Computed values

## hexagonal ordered Sn0.5Ge0.5 (P63mc)
SevenNet-l3i5 (machine-learned potential) results
mean atomic volume: 29.1 A^3/atom

## orthorhombic Al5InSb6 (C222), +3.6% [100] uniaxial strain, lateral dimensions fixed
PBEsol results
mean distance to the closest neighbouring atom: 2.715 Å
shortest Al–X distance (X in the first shell): 2.700 Å
maximum first-shell Al–neighbour separation r_max: 2.718 Å

## Sc2AlN3 (Immm)
CHGNet 0.3.0 (machine-learned potential) results
isotropic shear modulus μ (Hill approximation): 78.82 GPa
Young's modulus (Voigt–Reuss–Hill average): 204.3 GPa
Poisson's ratio ν_H in the Hill approximation: 0.296
speed of sound (longitudinal, polycrystalline): 8.064 km/s
aggregate shear-wave velocity V_S: 4.339 km/s
θ_D from the mean sound velocity: 658.5 K

## trigonal C3GePb4 (P3m1)
r2SCAN+rVV10 results
density of states within about 0.2 eV of the Fermi energy: 0.268 states/eV per atom

## Sb2S3, sheet, +4.8% uniaxial strain along a shortest lattice vector
MS2 results
energy relative to the unstrained structure: 12.62 meV/atom
σ_2D (uniaxial, tensile positive): 3.219 N/m

## orthorhombic AsB2N (Pmm2)
rev-vdW-DF2 results
formation enthalpy: 0.06 eV per atom

## CdMgS2 (Cm)
PET-OMat-S (machine-learned potential) results
mean atomic volume: 24.6 A^3/atom

## Sc2Au2Sn (P4/mbm)
PET-OMat-S (machine-learned potential) results
mean atomic volume: 20.7 A^3/atom